With r²SCAN, we obtain for CaTeO3 in #62 a hole mass in the heaviest direction of 9.51 mₑ, a holes' distance to the next band at their edge of 0.17 eV, an electrons' least distance to the next band, among the states near their edge of 0.00 eV, a holes' least distance to the next band, among the states near their edge of 0.00 eV, a distance from the electrons' edge to the other spin's of 0.00 eV and a distance from the holes' edge to the other spin's of 0.00 eV.
Calculations on TlYSe2 in R-3m with r²SCAN with spin-orbit coupling yield a spin splitting at the valence edge in r2SCAN of 0.000 meV, a Rashba coefficient of the valence edge in r2SCAN of 0.00 eV Å, a spin splitting at the conduction edge in r2SCAN of 0.000 meV, a Rashba coefficient of the conduction edge in r2SCAN of 0.00 eV Å and a valley splitting of the valence edge in r2SCAN of 0.000 meV.
Calculations on Nd3InC in #221 with r²SCAN yield a bulk modulus of 68 GPa.
With HSE, we obtain for SrMg2F6 in #225 an energy of formation of -3.75 eV per atom.